Calculated properties

Task: estimate the r²SCAN+rVV10 result for a (103) slab of CaPbTe₂ [I4₁/amd, #141].
Answer: specific surface energy 0.52 J/m^2

Q: What does r²SCAN give for AgPSe [Pnma, #62]?
A: The shear modulus G is 14 GPa and the Young's modulus (Y) is 37 GPa.

Task: estimate the r²SCAN+U result for Ca16SnMo15O48 [P-1].
Answer: calculated density 5.12 g cm⁻³ and decomposition energy (negative if stable) 4 meV per atom

Task: estimate the r²SCAN result for Ti₅Cu [Cmmm, #65].
Answer: ΔEf 0.02 eV/atom

Task: estimate the r²SCAN+rVV10 result for Ti₇NbN₈ [Fm3̄m, #225].
Answer: magnetic moment per atom 0.00 μB per atom

Task: estimate the r²SCAN result for CaMgGe [P4/nmm, #129].
Answer: calculated density 3.23 g cm⁻³, decomposition energy (negative if stable) 23 meV per atom and cohesive energy (E_coh) 3.20 eV/atom

Task: estimate the r²SCAN result for Ta₂V₃Ru [R3̄m, #166].
Answer: magnetic moment per atom 0.00 μB per atom

Q: What does r²SCAN+rVV10 give for a (100) slab of chalcopyrite-type ZnSnP₂?
A: The specific surface energy is 0.97 J/m^2.